Calculated properties

Task: estimate the HSE06 hybrid DFT result for BaLaNO (space group R3m) ((0001) in-plane biaxial strain of -2.4%).
Answer: unit-cell edge length a 3.701 angstrom, cell parameter along the c axis 19.33 angstrom, density 6.653 g/cc, mean nearest-neighbor separation 2.581 angstrom, min. La–1NN distance 2.469 angstrom and maximum first-shell La–neighbour separation r_max 2.659 angstrom

Q: What does r2SCAN meta-GGA give for NaLuRhSb (space group F-43m)?
A: The mean atomic volume is 18.9 Å^3/atom.

Task: estimate the r2SCAN meta-GGA result for Hf₃Zr₃RuSb₂ (space group P-62m).
Answer: computed band gap 0.00 eV

Q: What does GGA-PBEsol give for Rb₂Se₅ (space group C2/m) (at the lattice parameters of K₂Se₅)?
A: The reciprocal of the direction-averaged inverse hole effective mass is 0.403 m₀.